Mg2Hg3Se3Te2 (R3m), (0001)-plane biaxial strain: +3% by N12 → V/N 31.6 A^3/atom
ZrSi2CGe2 (Imm2), +1.5% biaxial strain in the (100) plane by DFT (r2SCAN) → V/N 19.1 A^3/atom